Computed values

Within BLYP, Ga replacing Zn (GaZn) in Mg₂HgZnTe₄ (P4̄m2, #115) (sublattice concentration 1/4) (remark: doubtful) is found to have a net spin moment of the cell of 0.486 μB and a largest spin moment on one atom of 0.118 μB.

A neutral Ru interstitial (Ruᵢ) in Ba₃CaRu₂O₉ (P6₃/mmc, #194) (periodic cell with 30 atoms) was studied in r2SCAN (remark: not the ground state), where its net spin moment of the cell equals 8 μB and its largest spin moment on one atom equals 1.363 μB.

Neutral antisite Cl on the Te sublattice (ClTe) in a sheet of RhTeCl (periodic cell with 36 atoms) was studied in PBEsol (remark: doubtful), where its net spin moment of the cell equals 0.432 μB and its largest spin moment on one atom equals 0.062 μB.

Within MN15, In replacing Hg (InHg) in CuHgF₅ (P1̄, #2) (sublattice concentration 1/4) is found to have a net spin moment of the cell of 1 μB and a largest spin moment on one atom of 1.129 μB.

Within r2SCAN, Pt substituting for Ni in NiRhF6 (R-3) (1 in 4) is found to have a net spin moment of the cell of 8 μB and a largest spin moment on one atom of 1.816 μB.

Within vdW-DF-cx, a neutral Rh vacancy in CdRh2O4 (Fd-3m) (28-atom cell) (remark: doubtful: the moment doesn't fit the electron count, so bands are partly filled on this k-mesh) is found to have a net spin moment of the cell of 0.784 μB and a largest spin moment on one atom of 0.131 μB.

A neutral In vacancy (VIn) (site 3 of 7) in In₇PAs₄Sb₂ (R3m, #160) (periodic cell with 42 atoms) was studied in LDA (remark: doubtful), where its net spin moment of the cell equals 0.000 μB and its largest spin moment on one atom equals 0.000 μB.

Within r2SCAN, Sn replacing Sb (SnSb) in In₆P₂As₃Sb (P4̄m2, #115) (sublattice concentration 1/4) (remark: doubtful) is found to have a net spin moment of the cell of 0.259 μB and a largest spin moment on one atom of 0.056 μB.

Within rMS-RPBEl, Si replacing Al (SiAl) (site 1 of 6) in In₂Al₆As₇Sb (P3m1, #156) (sublattice concentration 1/18) (remark: doubtful) is found to have a net spin moment of the cell of 0.291 μB and a largest spin moment on one atom of 0.038 μB.

Within PBEsol, Ru replacing Cu (RuCu) in stannite-type Cu₂ZnGeSe₄ (sublattice concentration 1/8) (remark: doubtful) is found to have a net spin moment of the cell of 0.406 μB and a largest spin moment on one atom of 0.188 μB.

Within r2SCAN+rVV10, a neutral I vacancy (VI) in CsCaI₃ (R3̄c, #167) (periodic cell with 30 atoms) is found to have a net spin moment of the cell of 1 μB and a largest spin moment on one atom of 0.087 μB.

O replacing F (OF) in BaRhF₆ (R3̄m, #166) (5.56% O substitution) was studied in r2SCAN, where its net spin moment of the cell equals 4 μB and its largest spin moment on one atom equals 0.807 μB.

Within r2SCAN, neutral antisite Mg on the Ti sublattice (MgTi) in Mg₂TiO₄ (Pbam, #55) (periodic cell with 28 atoms) is found to have a net spin moment of the cell of 1.938 μB and a largest spin moment on one atom of 0.267 μB.

A neutral In vacancy (site 4 of 4) in In4Ga2AlP7 (R3m) (42-atom cell) was studied in PBEsol (remark: doubtful), where its net spin moment of the cell equals 0.984 μB.

Within LDA, N substituting for O (2-fold site) in Li2SO4 (Cmcm) (1 in 24) is found to have a net spin moment of the cell of 1 μB and a largest spin moment on one atom of 0.638 μB.

Within r2SCAN, Li substituting for Ni in La3NiAlS7 (P63) (1 in 4) (remark: not the ground state) is found to have a net spin moment of the cell of 5 μB and a largest spin moment on one atom of 1.339 μB.

A neutral F vacancy in RbLiSiF6 (P312) (27-atom cell) was studied in v2-sregTM, where its net spin moment of the cell equals 1.005 μB and its largest spin moment on one atom equals 0.208 μB.

Within r2SCANh, Zn substituting for Ga in InGaAsSb (P3m1) (1 in 9) is found to have a net spin moment of the cell of 1.008 μB and a largest spin moment on one atom of 0.056 μB.

Within r2SCAN+rVV10, W replacing In (WIn) in InN (F4̄3m, #216) (sublattice concentration 1/27) (remark: doubtful) is found to have a net spin moment of the cell of 0.439 μB and a largest spin moment on one atom of 0.102 μB.

Au substituting for Zn in ilmenite-type ZnGeO3 (R-3) (1 in 8) was studied in AM05, where its net spin moment of the cell equals 1 μB and its largest spin moment on one atom equals 0.488 μB.

Within r2SCAN, Au replacing Pt (AuPt) (next to 2 Co and 10 Pt) in CoPt₅ (P6̄2m, #189) (sublattice concentration 1/30) (remark: doubtful) is found to have a net spin moment of the cell of 25.43 μB.

Within PBEsol, Ba substituting for Y (site 1 of 2) in hexagonal YGaO3 (P63cm) (1 in 6) is found to have a net spin moment of the cell of 1 μB and a largest spin moment on one atom of 0.205 μB.

Within LDA, a neutral Rh vacancy (VRh) in Li₂RhO₂F (P3̄m1, #164) (periodic cell with 54 atoms) is found to have a net spin moment of the cell of 2.999 μB and a largest spin moment on one atom of 0.280 μB.

A neutral H interstitial (Hᵢ) in Y₂H₂ClI₃ (P3m1, #156) (periodic cell with 32 atoms) was studied in LDA, where its net spin moment of the cell equals 0.997 μB and its largest spin moment on one atom equals 0.137 μB.